Simulation summary

tin disulfide(10-10) surface (P-3m1, no. 164), 1T polytype, sulfur-terminated on both sides, 15.9 Å slab relaxed in a 1×1 cell, cut across a 1.06 Å interplanar gap, for the outermost S atom / r2SCAN+rVV10 / outward displacement from the bulk site: 0.27 Å / lateral displacement from the bulk site: 0.27 Å / Bader charge: -0.77 e / shortest S-Sn distance: 2.455 Å
boron nitride(10-10) surface (P63mc, no. 186), wurtzite, 19.8 Å thick slab, relaxed (1×1) surface cell, cleaved across the 1.47 Å interlayer spacing, mixed B/N termination on both faces, B atom 0.17 Å below the topmost atom / DFT-r2SCAN / outward displacement from the bulk site: -0.22 Å / lateral displacement from the bulk site: 0.12 Å / Bader charge: 2.22 e / shortest B-N distance: 1.387 Å